{"compound": "ordered ReSe1.25S0.75", "space_group": "Cm, No. 8", "method": "r2SCAN+D3(BJ)", "density [g/cm³]": 8.689, "mean distance to the nearest neighbour [Å]": 2.428, "lattice constant a [Å]": 11.32, "lattice constant b [Å]": 6.534, "lattice constant c [Å]": 7.434, "β of the conventional cell [°]": 120.8}
{"compound": "Y4Bi2NbSbS14", "space_group": "C2/m, No. 12", "method": "GGA-PBE", "density [g/cm³]": 4.399, "mean distance to the nearest neighbour [Å]": 2.596, "lattice constant a [Å]": 15.89, "lattice constant b [Å]": 8.953, "lattice constant c [Å]": 9.336, "β of the conventional cell [°]": 125.2}